rev-vdW-DF2 gives a free-standing 2D crystal of Sc2CF2 [R-3m, rhombohedral] (1 layer) an EA of 4.2 eV.
r2SCAN+D3(BJ) predicts that the (11-20) surface of InBSb2 [P3m1, trigonal] (6.1 Å film) has an EA of 3.9 eV.
HSE06+D3 gives a free-standing 2D crystal of AsSeCl [P21/m, monoclinic] (1 layer) an EA of 4.7 eV.
TM gives the (100) surface of CsSnSe3 [P-1, triclinic] (17.7 Å film) an EA of 3.7 eV.
r2SCAN+D4+SOC predicts that the (010) surface of MgCd2STe2 [Imm2, orthorhombic] (19.9 Å film) has an EA of 4.0 eV.
r²SCAN predicts that the (100) surface of KLiZnTe2 [I-4m2] (13.0 Å film) has an EA of 2.7 eV.
HSEsol gives the (11-20) surface of BaAgBi [P63/mmc] (4.9 Å film) an EA of 2.7 eV.
r2SCAN+D3(BJ) predicts that a sheet of PdSnSe4 [P2/m] (1 layer) has an EA of 5.2 eV.
r2SCAN+SOC gives the (100) surface of TlSe-type InGaSe2 [I4/mcm] (4.1 Å film) an EA of 5.3 eV.
rVV10 predicts that a free-standing 2D crystal of MoSSe [Pnnm, orthorhombic] (3 layers) has an EA of 4.3 eV.
r²SCAN predicts that a free-standing 2D crystal of Bi2Sb2Te3Se3 (remark: doubtful) has an EA of 4.8 eV.
HISS gives a (010) film of AgCo2NiF8 (about 10 Å thick (on the ordered crystal's own axes)) (remark: not the ground state) an EA of 7.1 eV.
HISS gives the (010) surface of Ba2Se3 [P-1, triclinic] (9.8 Å film) an EA of 1.6 eV.
r2SCAN+rVV10 predicts that a free-standing 2D crystal of TiCl2 [R3m, rhombohedral] (3 layers) has an EA of 3.5 eV.
HSE06 predicts that the (100) surface of Ge2STe [P21/m] (11.5 Å film) has an EA of 3.4 eV.
HSE06 predicts that the (101) surface of NdZnAsO [P4/nmm, tetragonal] (3.6 Å film) (remark: doubtful: this k-mesh is coarse for a metal) has an EA of 2.0 eV.
HSE06@PBE gives the (010) surface of In2O3 [Pbcn, orthorhombic] (8.3 Å film) an EA of 6.0 eV. In the lab, In2O3 (Ia-3) shows an electron affinity of 4.3 eV.
r2SCAN+D4 gives the (100) surface of Li2ZnSiS4 [I-4, tetragonal] (5.5 Å film) an EA of 2.7 eV.
HISS gives a free-standing 2D crystal of WSeTe [Pmmn, orthorhombic] (2 layers) an EA of 3.7 eV.
r²SCAN gives the (100) surface of Ga5P4Sb [I-4] (13.2 Å film) an EA of 3.6 eV.
optB88-vdW predicts that the (100) surface of Ba2TiSe4 [I4/mmm, tetragonal] (12.3 Å film) (remark: doubtful: the cell's symmetry or starting geometry may have kept it from a lower structure) has an EA of 4.4 eV.
MGGAC gives the (100) surface of SrGeV2O8 [C2/m, monoclinic] (8.4 Å film) an EA of 5.4 eV.
rMS-RPBEl predicts that the (100) surface of SnGe2 [C2/m, monoclinic] (9.0 Å film, hydrogen-capped) has an EA of 3.9 eV.
optB88-vdW gives the (11-20) surface of Sr2CN2F2 [P-3m1, trigonal] (8.0 Å film) an EA of 1.6 eV.